Simulation summary

Crystal & Space group & Theory & Result \\
\hline
Pt4Pd6LiNi & I4/mmm & DFT (r2SCAN) & volume 14.4 Å³ per atom \\
cubic Li$_{2}$MgIn & #225 & hybrid DFT (HSE06) & formation energy per atom -0.26 eV/atom \\